Q: What does DFT-r2SCAN give for the (100) monoclinic intermetallic NiCu5 surface in C2/m, No. 12 (15.0 Å film)?
A: The density of states within about 0.2 eV of the Fermi level is 0.435 states/eV per atom.

Q: What does MACE-MPA-0 (machine-learned potential) give for Th2NBiO in I-4m2?
A: The elastic constant C44 is 31.47 GPa, the Poisson's ratio (Hill average) is 0.288, the longitudinal speed of sound in a polycrystal is 3.740 km/s, the transverse speed of sound in a polycrystal is 2.040 km/s and the elastic Debye temperature is 243.5 K.

Q: What does DFT (LDA) give for P substituting for Sb in RbKNaSb in F-43m (1 in 8) (remark: doubtful: it includes the strain energy of another functional's geometry)?
A: The substitution energy is 0.86 eV.

Task: estimate the DFT-r2SCAN result for a vanadium-for-Cr substitution in cubic intermetallic CrIr3 in Pm-3m, No. 221 (1 in 8).
Answer: density of states within about 0.4 eV of the Fermi level 0.711 states/eV per atom, spin polarisation near the Fermi level 34.59 %, net spin moment of the cell 10.2 μB and largest spin moment on one atom 2.432 μB

Task: estimate the DFT (LDA) result for the (100) monoclinic Ba2 H1 I1 O1 surface in C2/m, No. 12 (18.2 Å film).
Answer: ionization energy 4.85 eV

Q: What does HSEsol give for the (100) tetragonal intermetallic TiRuAgAl surface in I-4m2, No. 119 (7.5 Å film)?
A: The density of states within about 0.2 eV of the Fermi level is 0.387 states/eV per atom.

Task: estimate the DFT-PBEsol result for orthorhombic intermetallic BaLa3In2 in Pmc2_1, No. 26.
Answer: density of states within about 0.4 eV of the Fermi level 1.080 states/eV per atom

Task: estimate the DFT (LDA) result for SrVAlS4 in P4/nbm (remark: doubtful: it includes the strain energy of another functional's geometry).
Answer: energy of formation -1.30 eV/atom